First-principles data

Within r2SCAN+rVV10, the etch step (*N)SiF3 + HF(g) + HF(g) → *NH + HF(g) + SiF4(g) (HF breaking the last Si-N back bond, with a second HF as the proton's relay; once the site has reacted with 2 HF) on non-crystalline Si3N4 with areal densities of 4.3 fluorine atoms/nm² and 4.3 NH groups/nm² (at the Si atom initially coordinated to three F at 1.57, 1.57 and 1.58 Å and one N at 1.68 Å, breaking the 1.68 Å bond, 1.16 nm² supercell) (remark: its edge-sharing tetrahedra may be unusually reactive; one patch of a glass that a learned potential made; one site of one small amorphous model; the reference surface relaxed to a lower form; the surface is metastable, as it has a lower form) is found to have a final-state length of the newly formed N–H bond of 1.01 Å.
Within r2SCAN+rVV10, the reaction pyridine → C5H5N(H)* (in which the surface's O-H bond parts, with what it took from the surface in brackets) on amorphous MoO3 with 4.1 OH per nm² (a model of molybdenum's native oxide) (1.46 nm² cell) (remark: one patch of a glass that a learned potential made; other bonds change too) is found to have a N-H distance of the bond formed in the reaction, in the product geometry of 1.03 Å.
The reaction APTES → SiC9H23NO3(H)* (in which the surface's O-H bond parts, with what it took from the surface in brackets; APTES = (3-aminopropyl)triethoxysilane) on a-SiO2 slab with 4.1 surface OH per nm² (1.45 nm² surface unit cell) was studied in r2SCAN+rVV10 (remark: one patch of a glass that a learned potential made; the slab has a lower form), where its N-H distance of the bond formed in the reaction, in the product geometry equals 1.11 Å.
Within r2SCAN+rVV10, the etch step *NH + HBr(g) → Br (on 1 Zr) + *NH-H (HBr splitting its H-Br bond; once the site has reacted with 1 HBr) on clean (100) surface of ZrN (surface unit cell of 1.36 nm²) is found to have a product-state length of the new N-H bond of 1.02 Å.